We ran DFT (r2SCAN) on nadorite (PbSbO2Cl) (T = 300 K) and found that its frequency below which phonons contribute 50% of κL in 100 nm grains is 58 cm^-1 and its frequency below which phonons contribute 90% of κL in 100 nm grains is 366 cm^-1.

We ran DFT (r2SCAN) on MgTiF6 (R-3) (at 600 K) and found that its frequency below which phonons contribute 50% of κL in 100 nm grains is 107 cm^-1 and its frequency below which phonons contribute 90% of κL in 100 nm grains is 397 cm^-1.

We ran r2SCAN+rVV10 on CdAlSbS (R3m) (at 600 K) and found that its frequency below which phonons contribute 50% of κL in 100 nm grains is 51 cm^-1 and its frequency below which phonons contribute 90% of κL in 100 nm grains is 97 cm^-1.

We ran r2SCAN+U+rVV10 on saltonseaite (K3NaMnCl6) (R-3c) (at 300 K) and found that its frequency below which phonons contribute 50% of κL in 100 nm grains is 45 cm^-1 and its frequency below which phonons contribute 90% of κL in 100 nm grains is 129 cm^-1.